Simulation summary

## TaC (space group Fm-3m), free-standing 2.97 nm thick (111) film, 23 atomic layers, both faces Ta-terminated
r2SCAN meta-GGA results
remark: not checked against measurements
excess energy over the bulk crystal (0 K, surplus atoms referred to Ta metal): 0.093 eV/atom
excess energy per nominal surface area (0 K, surplus atoms referred to Ta metal): 1.99 J/m²

## tetragonal Al3Ru2 (space group I4/mmm, No. 139), W dissolved, rich limits set by the pure elements or spontaneous vacancies, ignoring other compounds
optB86b-vdW on r2SCAN geometries results
remark: the same calculation in r2SCAN missed its lab check
equilibrium activation energy of diffusion by Al vacancies, from its most stable site (Ru-rich): 3.14 eV
equilibrium activation energy of diffusion by Al vacancies, from its most stable site (Al-rich): 4.51 eV